EAM (force field) gives TaMo₄W in Amm2 a bulk modulus of 266 GPa.
SCAN+rVV10 gives RbCs₄AuP₂ in R-3m an electron effective mass of 0.48 m₀.
HISS gives BaPtTe in I4₁md (remark: doubtful) a theoretical band gap of 0.35 eV.
DFT (PBEsol) gives Ti₄PtLi in P4/mmm (-1.6% biaxial strain in the (110) plane) (remark: without LO-TO splitting) a highest phonon wavenumber at q = 0 (without LO–TO splitting) of 409 cm⁻¹.